First-principles data

1. Ti(SCN)2Cl2 in P-1: r2SCAN+D4 magnetization M 0.00 μB per atom